When Cr₃CuN (Pm3̄m, cubic) is calculated with PET-OMat-S (machine-learned potential), the K_0 is 193 GPa. When Pt2P (Fm-3m) is calculated with r²SCAN, the lowest optical phonon frequency at Γ (imaginary shown as negative) is 116.1 cm^-1.